{"compound": "VTaC2", "space_group": "No. 123", "method": "PBEsol", "heat of formation [eV per atom]": -0.5}